Simulation summary

Within LAK on r2SCAN geometries, an H atom (neighbours In at 1.82 Å (which has 4 O), In at 2.11 Å (5 O); nearest O at 2.71 and 2.85 Å) at an O vacancy holding one H (charge +1; as H on metal; the missing O was bonded to 2 In and 1 Zn; nearest metals In at 1.7 Å, In at 2.4 Å, Ga at 3.1 Å, Zn at 3.3 Å and In at 3.6 Å) in low-density amorphous InGaZnO₄ (4.75 g/cm³) (remark: such values missed their lab check, which had only other elements; a learned potential made the glass) is found to have a C_Q (e²qQ/h) of ²H of 0.040 MHz and an electric field gradient asymmetry parameter of 0.63.